Simulation summary

We ran PBE on tetragonal lead zirconium titanium oxide Pb₂ZrTiO₆ (P4/mmm) (remark: doubtful) and found that its electron effective mass is 0.79 m_e. When trigonal indium gallium aluminum selenide In₃Ga₄AlSe₈ (P3m1) (-1% uniaxial strain along [1-100]) is calculated with PBE+D3(BJ), the electron effective mass is 0.11 m_e. When PbMnSe2 (I41/amd) is calculated with PBE (remark: doubtful: the gap is so narrow that the bands may be inverted), the electron effective mass is 0.19 m_e. When orthorhombic ordered Zr₀.₇₅Ti₀.₂₅O₂ (Amm2) (at 4 GPa) is calculated with LDA (remark: doubtful), the electron effective mass is 1.21 m_e. We ran LAK on hexagonal ordered InSe₀.₅S₀.₅ (P6₃mc) and found that its electron effective mass is 0.17 m_e. When Pb2HfZrO6 (Fm-3m) is calculated with PBE, the electron effective mass is 0.27 m_e. We ran PBE on monoclinic Cs₂PdI₂F₄ (C2/m) (-0.5% uniaxial strain along [010]) (remark: doubtful) and found that its electron effective mass is 0.21 m_e. When LaYO3 (C2/m) (-3% biaxial strain in the (001) plane, other dimensions held) is calculated with r²SCAN, the electron effective mass is 1.25 m_e. When alpha-quartz SiO₂ (P3₂21) (-1% uniaxial strain along [11-20]) is calculated with PBE, the electron effective mass is 0.56 m_e. Experiment gives SiO2 (amorphous) an electron mass of 0.5 m_e (film, tunnelling effective mass, thermally grown thin oxide, Fowler-Nordheim tunnelling). We ran PBEsol on tetragonal lead titanium tin oxide Pb₂TiSnO₆ (I4mm) (remark: doubtful) and found that its electron effective mass is 0.70 m_e. When rhombohedral lithium silver oxide LiAg₇O₄ (R3̄m) is calculated with PBE, the electron effective mass is 1.26 m_e. We ran PBE on rhombohedral In₂Al₅As₅Sb₂ (R3m) (remark: doubtful: the gap is so narrow that the bands may be inverted) and found that its electron effective mass is 0.04 m_e. We ran PBE on Sr2HfTiO6 (I4/m) (remark: doubtful) and found that its electron effective mass is 0.77 m_e. We ran LDA on monoclinic Cd₃In₂GeO₈ (Cm) (-1% uniaxial strain along [100]) and found that its electron effective mass is 0.15 m_e. When orthorhombic lithium bismuth zirconium selenide LiBiZr₂Se₆ (Pmm2) (at 1 GPa) is calculated with PBEsol (remark: doubtful), the electron effective mass is 0.56 m_e. When PbSe2O5 (P21/c) is calculated with mBJ, the electron effective mass is 1.59 m_e.